r2SCAN predicts that Sr4ON2 [P63/mmc] has a density of 4.06 g/cm³, an energy above the convex hull of competing phases of 135 meV/atom, an E_coh of 4.00 eV atom⁻¹ and an electronic density of states at the Fermi level N(E_F) of 0.61 per eV per atom.